When wurtzite AlAs in P63mc is calculated with vdW-DF3-opt1, the calculated minimum direct band gap is 1.712 eV. As measured, AlAs (zincblende, F-43m) has a smallest direct gap of 3.03 eV (300 K, excitonic gap, photoluminescence).

We ran HSE06 on rhombohedral potassium sodium lead bromide KNaPb2Br6 in R3 (+2.4% strain along the [1-100] axis, no transverse cell relaxation) and found that its calculated minimum direct band gap is 3.522 eV.